[RPBE on r2SCAN geometries] ScAl₃ [No. 221], Ti replacing Al at the coherent twin interface with (111) twin plane (remark: not checked against measurements): segregation energy at the site closest to the fault plane (negative = bound) = -0.035 eV, ΔE_seg (most favorable site near the fault, negative = segregation favored) = -0.067 eV
[r2SCAN meta-GGA] GaN [No. 186], V_N at the (0001) extrinsic stacking fault (ESF), q = +1 (remark: not checked against measurements): dopant segregation energy at the site closest to the fault plane, taken from the side of the polar fault with the lower dopant energy, negative values meaning segregation is favored = 0.137 eV, dopant segregation energy at the most favorable site near the fault, taken from the side of the polar fault with the lower dopant energy, negative values meaning segregation is favored = 0.018 eV